Simulation summary

Formula; Symmetry; Functional; Total energy with respect to the Cm structure [meV per atom]
Cd2SeTe; P3m1; bond-order (force field); 6.31